First-principles data

Formula	Space group	Case	Functional	Elastic tensor component C$_{13}$ [GPa]	Elastic tensor component C$_{33}$ [GPa]	Elastic tensor component C$_{44}$ [GPa]	Poisson's ratio ν$_{H}$ in the Hill approximation
MgNiGa	I4mm	on the lattice of MgPdGa	DFT-r2SCAN	32.19	75.05	52.88	0.252